Computed values

r²SCAN predicts that Sc3HfZr4N8 (space group R-3m, no. 166) has a mean Bader charge (Sc) of 1.79 e, a mean Bader charge (Hf) of 2.17 e, a mean Bader charge (Zr) of 2.03 e and a mean Bader charge (N) of -1.96 e.